Computed values

We ran ωB97M-V//ωB97X-D3(BJ) on gaseous AlOF (name: fluorooxoaluminium) and found that its Al 3s character of the excess-electron orbital in the relaxed anion is 46 %, its O 2p character of the excess-electron orbital in the relaxed anion is 20 %, its Al 3p character of the excess-electron orbital in the relaxed anion is 17 %, its F 2p character of the excess-electron orbital in the relaxed anion is 4 %, its fraction of the relaxed anion's excess-electron orbital outside the occupied free-atom shells is 12 % and its rms radius of the added electron's orbital at the anion equilibrium geometry is 2.0 Å.

We ran BEEF-vdW on rescaled rev-vdW-DF2 geometries on Si-terminated NbSi2(10-12) with one Nb atom 4.1 Å below the surface replaced by Mo (remark: the same calculation in rev-vdW-DF2 missed its lab check on pure metals) and found that its E_sub (Mo replacing Nb, solid Mo and Nb as references) is 0.30 eV.